Simulation summary

| formula | space group | case | theory | remark | result |
|---|---|---|---|---|---|
| tetragonal AgMg2InSe4 | I-42m, #121 | neutral Se vacancy defect, Se-rich limit | r²SCAN+rVV10 | - | unrelaxed defect formation energy 3.98 eV; net magnetic moment change Δμ 0.0 μB |
| Ruddlesden-Popper Ba2ZrO4 | I4/mmm | N on O's site, site 4c at 0 0.5 0, in the growth that favours it most | r²SCAN with HSE06 band edges | further charges may be stable | energy of defect formation with the Fermi level at the gap centre 1.34 eV |
| monoclinic Rb3Ac2BiS6 | C2/m, #12 | Mg-for-Ac substitution, at the allowed chemical potentials that minimize its formation energy | r²SCAN+rVV10 with HSE06 band edges | further charges may be stable | defect formation energy at the valence band maximum (q = +1) 0.43 eV; defect formation energy at the valence band maximum (q = -1) 2.15 eV |
| D019 Ti3Al | - | interchange of one Al atom and one Ti atom, charge: 0 | r2SCAN | - | E_f (close antisite pair) 0.96 eV |
| LiFe6Ge4 | R-3m | (01-12) surface, ending in half a plane of Li over Fe | r2SCAN | - | vacuum work function 4.2 eV |
| triclinic AgZn3GaS5 | P1, #1 | Zn vacancy defect, at (0.01, 0.79, 0.41), Wyckoff 1a | r²SCAN with HSE06 band edges | further charges may be stable | (+2/0) thermodynamic transition level above the valence band edge 0.19 eV; (+2/0) thermodynamic transition level below the conduction band edge 2.66 eV; (-1/-2) thermodynamic transition level above the valence band edge 1.03 eV; (-1/-2) thermodynamic transition level below the conduction band edge 1.82 eV |
| rhombohedral ordered Cd0.8Zn0.2Se | R3m, #160 | Cd vacancy defect, at (0, 0, 0.2), Wyckoff 3a | r²SCAN+rVV10 with HSE06 band edges | - | zero-phonon energy for electron capture at a centre of charge -1 0.64 eV; relaxation energy for electron capture in charge state -1 0.38 eV; mean phonon energy ħω for electron capture at q = -1 15 meV; lower-bound Huang-Rhys factor for capture of an electron by the defect with charge -1 24.8; classical barrier for electron capture by multiphonon emission at a center of charge -1 0.05 eV |
| tetragonal ordered BeSn0.5Si0.5As2 | I-4, #82 | (110) surface plane, outermost layer As, subsurface BeSi and, on the other side, outermost layer BeSnAs2, subsurface As | r2SCAN | - | averaged surface energy E_surf 0.89 J/m^2; empty surface state depth below E_C 0.52 eV; mean surface stress (f_xx + f_yy)/2 (tension positive) 0.6 N/m |
| zinc-blende GaAs | F-43m | As on Ga's site next to B on Ga's site | HSE06 | - | M_tot (q = +2) 0 μB; M_tot (q = +1) 1 μB; M_tot (q = 0) 0 μB |
| rhombohedral MgS | R3m, #160 | (01-12) surface plane, outermost layer half a layer of S, subsurface Mg, S, Mg and S, from the bulk band edges | HSE06 | - | CBM depth below vacuum 2.9 eV |
| beta-CaCr2O4 | - | (101) surface plane, outermost layer O, subsurface O and Cr, from the bulk band edges | HSE06 | - | CBM depth below vacuum 2.1 eV |
| monoclinic NaHgAlCl6 | C2, #5 | - | r²SCAN+rVV10 | - | exfoliation energy E_exf with the layer frozen at its bulk geometry 11.0 meV Å⁻²; interlayer d-spacing of the bulk 6.90 Å; minimum interlayer atom–atom distance 3.55 Å |